Computed values

Crystal & Symmetry & System & Method & Remark & Electron affinity (EA) [eV] \\
\hline
YSc$_2$N$_3$ & Pmmn, No. 59 & (100) slab, t$_{film}$ = 6.5 Å & HSE & - & 1.63 \\
Rb$_2$AsOF$_5$ & I4mm, No. 107 & (100) slab, t$_{film}$ = 8.9 Å & r²SCAN & - & 2.38 \\
Bi$_2$Sb$_2$S$_3$Se$_3$ & - & neutral antisite S on the Bi sublattice (3-fold site) in a sheet, supercell size: 30 atoms & HISS & doubtful & 4.92 \\
titanium dichloride (TiCl$_2$) & C2/m, No. 12 & ultrathin sheet, 2L & rev-vdW-DF2 & - & 4.52 \\
SnGeSeTe & Cc, No. 9 & (010) slab, t$_{film}$ = 12.6 Å & GGA-PBEsol & - & 4.22 \\
Rb2NaMnF6 & I4/mmm & (100) surface, 8.8 Å film & HISS & - & 3.30 \\
InGaSe$_2$ & Pmm2, No. 25 & ultrathin sheet, layer number N = 1 & DFT-LDA & - & 4.43 \\
Hf5S6Se4 & C2/m & sheet, 2 layers & HSE06+D3(BJ) & - & 4.88 \\
Na2CdSnS4 & I-4 & (100) surface, 16.1 Å film & sX-LDA & - & 4.21 \\
GeSi$_3$ & I$\bar{4}$2d, No. 122 & (110) slab, slab thickness 15.5 Å, H-passivated & r²SCAN & - & 3.59 \\
scandium iodide (ScI$_3$) & - & Y substitutional on Sc in a sheet, 1 in every 8 substituted & HSE & - & 3.61 \\
In$_2$Al$_3$P$_3$As$_2$ & Imm2, No. 44 & (010) slab, t$_{film}$ = 8.1 Å & GGA-PBEsol & - & 4.29 \\
Mg$_3$Hg$_2$Se$_5$ & I$\bar{4}$m2, No. 119 & (100) slab, t$_{film}$ = 8.5 Å & HISS & - & 4.10 \\
scandium vanadate (ScVO$_4$) & P2/c, No. 13 & (010) slab, t$_{film}$ = 5.2 Å & r2SCAN+rVV10 & - & 4.90 \\
Cu$_2$CoBr$_4$ & I$\bar{4}$2m, No. 121 & (101) slab, t$_{film}$ = 9.9 Å & r2SCAN+rVV10 & - & 4.60 \\
YLF (YLF) & - & (001) slab, t$_{film}$ = 13.3 Å & vdW-DF-cx & - & 1.41 \\
Mg$_2$NF & I4$_1$/amd, No. 141 & (110) slab, t$_{film}$ = 5.9 Å & HSEsol & - & 2.56 \\
CsLiCdO$_2$ & P$\bar{1}$, No. 2 & (010) slab, t$_{film}$ = 5.6 Å & HSE & - & 1.67 \\
RbInPo & Cmcm, No. 63 & (001) slab, t$_{film}$ = 5.5 Å & r²SCAN & - & 2.21 \\
CaAg2S2 & P-3m1 & (11-20) surface, 8.3 Å film & LDA+SOC & - & 3.91 \\
CsAuSe$_2$S & C2/c, No. 15 & (001) slab, t$_{film}$ = 10.6 Å & r²SCAN & - & 3.22 \\
LuTlS2 & R-3m & (11-20) surface, 3.9 Å film & r²SCAN & - & 3.01 \\
AsSe$_2$ & C2/m, No. 12 & ultrathin sheet, 2L & r2SCAN+rVV10 & - & 4.27 \\
BaSiSe$_3$ & C2/m, No. 12 & (001) slab, t$_{film}$ = 5.3 Å & GGA-PBEsol & - & 2.66 \\
K$_2$HOCl & P2$_1$/m, No. 11 & (010) slab, t$_{film}$ = 8.3 Å & GGA-PBEsol & - & 1.20 \\
Ga2BN3 & Imm2 & (100) surface, 5.9 Å film & HSE & - & 2.98 \\
Bi$_2$SSe$_2$ & Pnma, No. 62 & (001) slab, t$_{film}$ = 11.5 Å & HISS & - & 4.18 \\
calcium metatantalate (CaTa$_2$O$_6$) & C2/m, No. 12 & (010) slab, t$_{film}$ = 7.6 Å & r2SCAN+D3(BJ)-ATM & - & 2.48 \\
Al$_5$PSb$_4$ & R3m, No. 160 & (11$\bar{2}$0) slab, t$_{film}$ = 6.4 Å & N12 & - & 4.68 \\
Cd$_4$AsSe$_2$I & I$\bar{4}$2m, No. 121 & (100) slab, t$_{film}$ = 6.2 Å & r²SCAN & - & 3.67 \\
ReSeTe & - & ultrathin sheet & r²SCAN & - & 3.84 \\
Sn$_2$BiSbTe$_5$ & Cm, No. 8 & (010) slab, t$_{film}$ = 6.2 Å & rSCAN & - & 3.71 \\